## TiAl₂, slab model of the (010) surface, ~12 Å thick, outermost Al replaced by Ir
PBE results
density of states within about 0.2 eV of the Fermi level: 0.749 states/eV per atom

## monoclinic Ti₆C₅N (010) surface (C2/m), 4.5 Å thick layer
LDA results
density of states within about 0.2 eV of the Fermi level: 0.519 states/eV per atom

## orthorhombic TiW₃ (Cmmm)
PBE results
density of states within about 0.2 eV of the Fermi level: 0.756 states/eV per atom

## monoclinic BaN₂ (010) surface (C2/c), 4.4 Å thick layer
PBE results
density of states within about 0.2 eV of the Fermi level: 0.558 states/eV per atom

## MnPtAs (F-43m), (110) surface, 8.4 Å film
PBE results
density of states within about 0.2 eV of the Fermi level: 0.380 states/eV per atom
spin polarisation near the Fermi level: 58.82 %
largest spin moment on one atom: 3.905 μB

## tetragonal NbCo₂Al (110) surface (P4/mmm), 7.8 Å thick layer
PBEsol results
density of states within about 0.2 eV of the Fermi level: 1.068 states/eV per atom

## PtNiSi₂, slab model of the (110) surface, ~9 Å thick, outermost Ni replaced by Ir
PBEsol results
density of states within about 0.2 eV of the Fermi level: 0.335 states/eV per atom

## bcc Fe (Im-3m), (001) surface, 8.4 Å film
WC results
density of states within about 0.2 eV of the Fermi level: 1.430 states/eV per atom
spin polarisation near the Fermi level: -25.43 %
largest spin moment on one atom: 2.893 μB

## PdZn, slab model of the (101) surface, thickness ≈ 9 Å
PBE results
density of states within about 0.2 eV of the Fermi level: 0.326 states/eV per atom

## monoclinic PtPdSi₂ (P2₁/m)
vdW-DF-cx results
density of states within about 0.2 eV of the Fermi level: 0.248 states/eV per atom

## Hf2Zr2CN3 (R3m), (11-20) surface, 6.4 Å film
r²SCAN results
remark: doubtful
density of states within about 0.2 eV of the Fermi level: 0.444 states/eV per atom

## TiSi2-type TiGe₂ (100) surface, 3.7 Å thick layer
r²SCAN results
density of states within about 0.2 eV of the Fermi level: 0.624 states/eV per atom